When CoNi3 (R-3m, No. 166) is calculated with r2SCAN (remark: without LO-TO splitting), the highest zone-center phonon frequency is 302 cm⁻¹.
We ran SevenNet-0 (machine-learned potential) on AlInO3 (Pmn2_1, No. 31) (remark: without LO-TO splitting) and found that its highest zone-center phonon frequency is 1028 cm⁻¹.
When Al2In3S6Sb (C2/m, No. 12) is calculated with PET-MAD-S 1.6 (machine-learned potential) (remark: without LO-TO splitting), the highest zone-center phonon frequency is 345 cm⁻¹.
We ran r2SCAN+D3(BJ) on Cu2S4V (P-42m, No. 111) (biaxial ε∥ = +0.8%, (001) plane) (remark: without LO-TO splitting) and found that its highest zone-center phonon frequency is 470 cm⁻¹.